| Crystal | Case | Functional | Remark | Electron affinity [eV] |
|---|---|---|---|---|
| GaS | free-standing 2D crystal, bilayer, parallel stacking, S over Ga | vdW-DF-cx | - | 4.00 |
| SnSe2 | free-standing 2D crystal | r2SCAN | - | 5.24 |
| Bi2Te2S | free-standing 2D crystal, parallel-stacked bilayer, Te on top of Te | RPBE+D3 | - | 4.37 |
| GaSe | free-standing 2D crystal, 180°-twisted bilayer, Se-on-Se stacking | revPBE+D3(BJ) | - | 3.69 |
| Bi2SeTe2 | free-standing 2D crystal, bilayer, parallel stacking, Te over Bi | HSE06 | - | 4.43 |
| PtSe2 | free-standing 2D crystal | PBE+D3(BJ) | - | 4.30 |
| Cd2AsI | free-standing 2D crystal, bilayer, parallel stacking, I over As | PBE+D3(BJ) | doubtful | 3.99 |
| WS2 | free-standing 2D crystal | r2SCAN | - | 3.97 |
| WSe2 | free-standing 2D crystal, bilayer, 180° twist, Se on top of W | rev-vdW-DF2 | - | 3.90 |
| SbGaSe2S | free-standing 2D crystal, bilayer, 180° twist, Se on top of Sb | r2SCAN+rVV10 | doubtful | 4.81 |
| PbBi2Te4 | free-standing 2D crystal, bilayer, parallel stacking, Te over Bi | HSE06 | - | 4.30 |
| MoSe2 | sheet, two layers, turned 180°, Se over a hollow | PBEsol | - | 3.96 |